Compound	Space group	System	Theory	Remark	Result
Cd2SSe	Pmn21	-	MACE-MPA-0 (machine-learned potential)	-	average volume per atom 28.2 Å³/atom
SrCo2O3	Cmmm	+0.8% biaxial strain in the (010) plane	CHGNet 0.3.0 (machine-learned potential)	doubtful: it relaxed to a cell whose proportions differ from the given one's by over 8%	average volume per atom 14.0 Å³/atom
SnHgS2	P-6m2	-	vdW-DF	doubtful: it includes the strain energy of another functional's geometry	E_form -0.26 eV atom⁻¹
Mg3ZnO4	Pm-3m	+0.8% biaxial strain in the (001) plane	DFT-PBE	-	lowest Γ-point phonon frequency excluding acoustic modes (imaginary reported as negative) 172.2 cm⁻¹; mean electronic dielectric constant ε∞ 3.746
Zn3Cd2S4Se	R3m	-2.4% isotropic strain within the (0001) plane	DFT-PBEsol	-	calculated smallest direct gap 0.572 eV
Lu2YLaO6	Pm	uniaxially strained by +2% along [100]	DFT-PBE	-	calculated smallest direct gap 3.553 eV
Mn3Al	I4/mmm	+2% biaxial strain in the (001) plane, other dimensions held	optB86b-vdW	-	calculated band gap 0.00 eV
Pt2Ir2GeSi3	Pm	uniaxially strained by +1% along [100]	DFT-r2SCAN	-	average volume per atom 15.1 Å³/atom